DFT results

compound, symmetry, case, functional, remark, result
bare Ru(0001), -, "surface Ru atom (bonded to 9 Ru, and to O and C of the adsorbate; level with the adsorbate-free surface's top heavy atom; one of 2 alike) beside the adsorbed product of the step Ru(dmbd)(CO)3 → Ru(dmbd)(CO)2* + CO* (dmbd = 2,3-dimethylbutadiene), coverage 0.99 per nm²", r2SCAN+rVV10, the product may have lower forms, shortest Ru-Ru bond distance 2.57 Å; largest bond length d(Ru–Ru) 2.77 Å; Ru(surface)-O(adsorbate) bond distance 2.20 Å; Ru(surface)-C(adsorbate) bond distance 2.39 Å
CH3CHC(O)CHCHCHCH on Ir(111), -, -, optB88-vdW//rev-vdW-DF2, the same calculation in rev-vdW-DF2 missed its lab check, "formation energy taking CH4(g), H2O(g) and H2(g) as reference states 5.53 eV"
a-InGaZnO4 model prepared by cooling at 270 K/ps, -, "O atom (bonded to 1 In and 3 Zn; 3.54 Å from the defect) at interstitial H (charge +1; as a hydroxyl; nearest metals Zn at 2.5 Å, Zn at 2.5 Å, In at 2.7 Å, Ga at 3.0 Å and Ga at 3.0 Å)", HSE06 on r2SCAN geometries, such values missed their lab check; a learned potential made the glass, nuclear quadrupole coupling constant C_Q of ¹⁷O 2.04 MHz
elementary step MoO2Cl2* + H* → MoO2Cl* + HCl* on Mo(110), -, -, r2SCAN+rVV10//rev-vdW-DF2, "the same calculation in rev-vdW-DF2 missed its lab check; probably too high; only an estimate, as no saddle converged", activation barrier from reactants adsorbed at infinite separation 2.67 eV
ferroelectric orthorhombic HfO2, -, "Cu diffusing interstitially, path: the lowest for long-range travel along one line, charge +1", r2SCAN meta-GGA, not checked against measurements, "diffusion barrier 1.11 eV; migration volume (positive if pressure raises the barrier) 3.2 Å³; ∂Em/∂ε_biax in the (001) plane, tensile strain positive -85 meV/%; change in migration barrier per unit tensile strain, uniaxial stress along [100] -65 meV/%"
alpha-quartz SiO2, -, "substitutional Nb on the Si site (Nb_Si), charge -1, spin 1, about C2 symmetry, nucleus: O with 2 Si at 1.61 to 1.62 Å, 3.53 Å from the atom with the most spin, mean of 2 alike", DD-PBE0 on HSE06 geometries, -, isotropic part of the ¹⁷O hyperfine tensor -0.36 MHz; anisotropic ¹⁷O hyperfine coupling constant b (A∥ = a + 2b) -0.23 MHz; ¹⁷O quadrupole coupling constant -5.65 MHz; atomic spin population (Voronoi partitioning) 0.002 electrons
Si(111) with one H on each top Si atom, -, "etch step (*Si)Ge(OH)3 → *Si(OH) + Ge(OH)2(g) (Ge(OH)2 leaving), 1.15 nm² supercell", RPBE//r2SCAN+rVV10, r2SCAN+rVV10 missed its lab check on barriers, barrier height 1.01 eV; energy barrier of the back reaction from the adsorbed products 1.24 eV
perovskite CaTiO3 with 6 Zr for Ti in 8 formula units, -, "one quasi-random cell, stress-free, space group P21", r2SCAN+rVV10, not checked against measurements, maximum displacement of oxygen atoms from their ideal sites 0.71 Å
amorphous Si3N4 with 4.3 NH2 and 4.3 NH per nm², -, "surface N atom (bonded to 2 H and Si, and to Cl of the adsorbate; donating an H bond to N; 0.8 Å below the adsorbate-free surface's top heavy atom) beside intact adsorbed ClF3, coverage 0.86 per nm²", PBEsol ΔSCF on r2SCAN+rVV10 geometries, "its lab check passed, but had no case like this; one small patch, and a learned potential made the glass; the surface is metastable, as it has a lower form; at best metastable, as a reacted form is lower", N 1s XPS binding energy referred to the vacuum level of the surface before adsorption and calibrated to a single measured peak 403.52 eV; N 1s binding energy shift relative to the substrate peak 2.36 eV
amorphous Al2O3 with 7.2 OH/nm², -, "reaction O-H* + GeCl4 → O-GeCl3* + HCl, supercell area 1.11 nm², p_gas = 10 Pa", transition-state theory on HSE06-D3(BJ)//r2SCAN+rVV10, r2SCAN+rVV10 missed its lab check on sticking probabilities; includes a surface proton's move; one patch of a glass that a learned potential made; the slab has a lower form, kB T² d ln k/dT for the reaction from the adsorbed state at 250 °C 0.28 eV; log10(k/s⁻¹) from the adsorbed state at 250 °C 9.8
"aqueous cleavage of the Si-O bond of Si-OH at a corner of the cage Si4O6, whose other corners bear H (a cluster model of SiO2) by HF2⁻", -, "associative attack at 1 molar etchant, with 3 more water molecules included explicitly", ωB97M-V/SMD//B3LYP-D4, this method missed its lab check, "electronic energy change on forming the reactant complex from the isolated reactants -50.5 kJ/mol; Eel(TS1) − Eel(separated reactants) for Si–F bond formation with H transfer -26.9 kJ/mol; first-intermediate (adduct) electronic energy relative to the free reactants -64.8 kJ/mol; electronic energy of the second transition state relative to the separated reactants (Si-O forms and H transfer) -39.8 kJ/mol; E_elec rel. to isolated reactants (2nd intermediate, adduct) -64.6 kJ/mol; electronic energy of transition state 3, where the silicon–oxygen bond breaks and hydrogen is transferred, relative to infinitely separated reactants -39.7 kJ/mol"
reaction NiCp2* → Ni(cyclo[CCHCHCHCH])(Cp)* + H* on Ni(111), -, -, RPBE//rev-vdW-DF2, this method puts whole depositions too far uphill, ΔEr (each adsorbed species calculated separately) -1.21 eV
Ta3Be2, No. 127, crystal structure from r2SCAN, r2SCAN + spin-orbit coupling + Boltzmann transport with a constant relaxation time, the same calculation in r2SCAN missed its lab check on Hall coefficients for a constant mean free path, "low-field Hall coefficient R0 for H ∥ a at T = 295 K 0.402 ×10⁻¹⁰ m³/C; low-field ordinary Hall coefficient RH at 295 K for B ∥ c 1.66 ×10⁻¹⁰ m³/C; ordinary Hall coefficient R0 in the weak-field limit at 295 K, averaged over directions (negative for electron-like carriers) 0.820 ×10⁻¹⁰ m³/C"
ZrO2/SiO2 on Si(001), -, Zr atom (bonded to 6 O at 1.95 to 2.49 Å; 0.8 Å into the amorphous SiO2 from the SiO2/ZrO2 interface nearest the channel's lower face) in a stack, HSE06 ΔSCF, atoms' shifts narrowly missed their lab check; one small model of the interface; a final state kept from drawing electrons into an empty level; includes this model's interface dipole, ΔBE(Zr 3d) vs. the amorphous ZrO2 interior mean 0.53 eV
La_Hf in the TiN(001)/m-HfO2(010)/TiN(001) stack, -, "distance to the outermost electrode plane 8.3 Å, interface 1, in HfO2 (monoclinic), coordination 7 O, sheet density 9.4×10¹³ cm⁻²", LAK, one site in one model; not checked against measurements, energy to form the defect with electrons exchanged at the electrode Fermi level and atoms with dhcp lanthanum and hcp hafnium 0.77 eV